Calculated properties

[DD-PBE0] F occupying the oxygen site in a-InGaZnO4 cooled from the melt at 3 K/ps, oxygen position formerly bound to one gallium (1.85 Å) and three zinc atoms (2.03, 2.07, 2.09 Å) (remark: a learned potential made the glass; not checked against measurements; one site in one model): (-1/+1) defect level below the bottom of the conduction band = -0.43 eV